DFT results

Q: What does r2SCAN+SOC give for an As atom occupying a Ge lattice site (AsGe) (site 3 of 3) in Rh4Ge3Si in Pm, monoclinic (1 out of 12)?
A: The average DOS within approximately ±0.4 eV of the Fermi level is 0.410 states/eV per atom.